Computed values

Task: estimate the DFT (LDA) result for a 2D slab of monoclinic Bi4 Ge1 S8 Sn1 (No. 12) (2 layers).
Answer: EA 5.80 eV

Task: estimate the DFT-r2SCAN result for V substituting for Ta (next to 4 Fe and 4 Ta) in Ta3Fe (Fm-3m) (1 in 24).
Answer: N(E) within ~0.4 eV of E_F 0.754 states/eV per atom

Q: What does DFT (LDA) give for a 2D slab of tetragonal tin monoxide (3 layers)?
A: The EA is 4.03 eV.
Experimentally, SnO (P4/nmm) has an electron affinity of 3.8 eV (printed film about 4 nm thick, UPS).

Q: What does PBE+D3(BJ) give for a 2D slab of 3R-molybdenum diselenide (No. 160) (3 layers) (remark: doubtful)?
A: The EA is 3.93 eV.

Task: estimate the DFT-r2SCAN result for Zn substituting for Si (site 2 of 2) in Pd2Si (P31m) (1 in 9) (remark: doubtful).
Answer: substitution energy 1.21 eV

Q: What does DFT-PBEsol give for a (11-20)-oriented rhombohedral ordered Si0.5Ge0.25Sn0.25 surface (No. 160) (4.1 Å film, hydrogen-capped)?
A: The ionisation energy is 5.02 eV.

Q: What does DFT-PBEsol give for a (110)-oriented surface of cubic ZnTe (zinc telluride) (No. 216) (13.0 Å film)?
A: The specific surface energy is 0.33 J/m².
In the lab, the (110) surface of ZnTe (F-43m) shows a surface energy of 0.56 J/m² ((110) face, fracture energy, fracture experiments).

Q: What does DFT-PBE give for tetragonal KAlF4 (potassium tetrafluoroaluminate) (No. 119)?
A: The calculated minimum direct band gap is 6.391 eV.